First-principles data

## Ti3W3Al2C4 in P-3m1, #164, -1.5% equibiaxial strain in (10-10)
PBE results
V/N: 12.1 A^3/atom

## Bi3SbTe6 in Pm, #6, under uniaxial strain of -1.2% in the [100] direction
r²SCAN+D3(BJ) results
E_strain: 0.820 meV/atom
uniaxial stress (+ tensile, − compressive): -0.616 GPa

## tungsten sulfoselenide (WSeS) in P-6m2, #187
PBE+D3(BJ) results
lattice constant a: 3.215 Å
unit-cell edge length c: 24.94 Å
mass per unit volume: 8.771 g/cm³
average distance from each atom to its closest neighbor: 2.462 Å
min. Se–1NN distance: 2.525 Å
longest center-to-vertex distance in the Se coordination polyhedron: 2.531 Å

## HfTiS4 in P21/m, #11
MACE-MPA-0 (machine-learned potential) results
bulk elastic modulus: 74 GPa

## InGaAl2O6 in R3, #146
PBEsol results
formation energy: -2.44 eV/atom

## tetragonal lead titanate, +1.6% strain along [110], no Poisson relaxation
GW (G₀W₀@LDA) results
calculated minimum vertical band gap: 3.715 eV

## rutile-type zirconia, +1% equibiaxial strain in (001)
PBEsol results
E_strain: 2.401 meV/atom
average in-plane stress (tensile positive): 3.303 GPa

## HfSn2SiO8 in Cmmm, #65, +1.5% equibiaxial strain in (001)
PBEsol results
lowest ω_opt(Γ) (< 0 if imaginary): 97.15 cm^-1
average high-frequency dielectric constant: 4.437
zero-frequency electronic refractive index (directional average): 2.106